low-density amorphous SiO₂, one H2 molecule, at the bottleneck of one simulation cell, within a ring of 10 Si and 10 O, centered 2.84 Å from the nearest atom of the unperturbed glass, shortest contact H···O 2.56 Å
functional: r2SCAN on r2SCAN+rVV10 geometries
remark: not checked against measurements; the glass is a bond-switching model; the top is approximate, as no saddle converged
Ea for permeation (highest transition state on the easiest route through the glass vs. the free gas): 0.01 eV
Ea for diffusion (highest transition state on the easiest route through the glass vs. the most stable site): 0.02 eV

methylated silica glass (SiCOH) with three Si atoms per methyl group (simulation cell Si₃₀C₁₀O₅₅H₃₀), one Cl2 molecule, diffusion bottleneck in a single cell, its center 1.52 Å from the closest atom of the guest-free glass, closest contact d(Cl–H) = 2.46 Å
functional: r2SCAN on r2SCAN+rVV10 geometries
remark: not checked against measurements; the glass is a bond-switching model; a lower path may be missing
Ea for permeation (highest transition state on the easiest route through the glass vs. the free gas): 0.83 eV
Ea for diffusion (highest transition state on the easiest route through the glass vs. the most stable site): 0.96 eV

amorphous hydrogenated silicon with 10 at.% hydrogen content (simulated as H₁₂Si₁₀₈), one Ne atom, at the diffusion bottleneck of one model cell, within a ring of 11 silicon atoms, centred 1.47 Å from the nearest atom of the undistorted glass, with a closest contact of 2.11 Å between Ne and H
functional: PBE0-D3(BJ) on r2SCAN+rVV10 geometries
remark: not checked against measurements; a learned potential made the glass; the top is approximate, as no saddle converged
Ea for permeation (highest transition state on the easiest route through the glass vs. the free gas): 1.43 eV
Ea for diffusion (highest transition state on the easiest route through the glass vs. the most stable site): 1.26 eV

amorphous-phase HfO₂, one Ne atom, at the bottleneck of one simulation cell, within a ring of 5 Hf and 5 O, centered 0.82 Å from the nearest atom of the unperturbed glass, shortest contact Ne···O 2.18 Å
functional: r2SCAN+rVV10
remark: not checked against measurements; a learned potential made the glass; bonds of the glass change
Ea for permeation (highest transition state on the easiest route through the glass vs. the free gas): 2.04 eV
Ea for diffusion (highest transition state on the easiest route through the glass vs. the most stable site): 1.73 eV
zero-point energy correction to the permeation barrier: 0.04 eV